Computed values

The O 1s core level of Ca3Cu2O5 (Immm) (reference: IrO2, in space group 136) was studied in r2SCAN, where its binding energy relative to the valence band maximum equals 528.58 eV, its chemical shift of the core level equals -1.42 eV, its ΔBE (initial-state contribution) equals -2.44 eV and its screening contribution to the core-level shift equals 1.02 eV.
The Si 2p3/2 core level of ordered ZnSn0.5Si0.5As2 (I-4) was studied in HSE06, where its binding energy relative to the valence band maximum equals 99.93 eV.
Within r2SCAN, the Te 3d core level of Bi3SbTe6 (R-3m) (reference: NiTe2, in space group 164) is found to have a binding energy relative to the valence band maximum of 572.20 eV, a chemical shift of the core level of -0.42 eV, a ΔBE (initial-state contribution) of -0.74 eV and a screening contribution to the core-level shift of 0.32 eV.
Within r2SCAN, the Ca 2p core level of TlCaCo2Cl8 (P-1) (reference: calcium, in space group 225) is found to have a binding energy relative to the valence band maximum of 345.30 eV, a chemical shift of the core level of -0.90 eV, a ΔBE (initial-state contribution) of -2.72 eV and a screening contribution to the core-level shift of 1.82 eV.
The O 1s core level of clinopyroxene zinc metasilicate was studied in HSE06, where its binding energy relative to the valence band maximum equals 527.47 eV.
Within r2SCAN, the Y 3d core level of γ-yttrium disilicate (reference: yttrium, in space group 194) is found to have a binding energy relative to the valence band maximum of 155.30 eV, a chemical shift of the core level of -0.50 eV, a ΔBE (initial-state contribution) of -3.30 eV and a screening contribution to the core-level shift of 2.80 eV.
The Ru 3d5/2 core level of Y2Ru2O7 (Fd-3m) was studied in HSE06, where its binding energy relative to the valence band maximum equals 279.64 eV.
Within r2SCAN, the Cd 3d core level of CdZn7Se8 (F-43m) (reference: cadmium, in space group 194) is found to have a binding energy relative to the valence band maximum of 404.20 eV, a chemical shift of the core level of -1.00 eV, a ΔBE (initial-state contribution) of -1.96 eV and a screening contribution to the core-level shift of 0.97 eV.
The Ti 2p3/2 core level of orthorhombic LaTiO3 (Pnma) was studied in r2SCAN+U, where its binding energy relative to the valence band maximum equals 456.74 eV.
Within r2SCAN, the Zn 2p core level of LiNbO3-type zinc metatitanate (R3c) (reference: zinc, in space group 194) is found to have a binding energy relative to the valence band maximum of 1019.41 eV, a chemical shift of the core level of -2.39 eV, a ΔBE (initial-state contribution) of -4.30 eV and a screening contribution to the core-level shift of 1.91 eV.
The O 1s core level of cubic potassium bismuthate (Pn-3) was studied in HSE06, where its binding energy relative to the valence band maximum equals 525.95 eV.
Within HSE06, the In 3d5/2 core level of CuAu-ordered copper indium sulfide is found to have a binding energy relative to the valence band maximum of 441.86 eV.